{"formula": "monoclinic Zr4CuSi4", "sg": "C2/m, monoclinic", "case": "(010) surface, Zr4CuSi4 termination above Zr4CuSi4", "xc": "r2SCAN", "E_surf [J m-2]": 2.42}